First-principles data

At the r2SCAN level, a defect pair of a Ge-on-La substitution and a Zr-on-La substitution in hexagonal La$_{2}$O$_{3}$ (charge -2) shows a Bader effective charge of an individual O atom at a distance of 4.0 Å from the defect center of -1.42 e, an avg. Bader charge (2 O sites, 4.1 Å from defect center) of -1.41 e, a Bader effective charge of an individual O atom at a distance of 4.3 Å from the defect center of -1.39 e, a Bader effective charge of an individual O atom at a distance of 4.4 Å from the defect center of -1.43 e, a Bader effective charge of an individual La atom at a distance of 4.4 Å from the defect center of 2.07 e and a Bader effective charge of an individual La atom at a distance of 4.9 Å from the defect center of 2.03 e.